Simulation summary

| crystal | symmetry | system | method | strain energy per atom [meV per atom] | τ [GPa] |
|---|---|---|---|---|---|
| Ga2AlB2N5 | Imm2, No. 44 | +5.4% shear deformation between [010] and [001] | MACE-MPA-0+D3(BJ) (machine-learned potential) | 14.80 | 10.09 |
| anti-ThCr2Si2-type Gd2BiO2 | - | +1.5% shear deformation between [001] and [100] | PET-OMat-S (machine-learned potential) | 0.341 | 0.354 |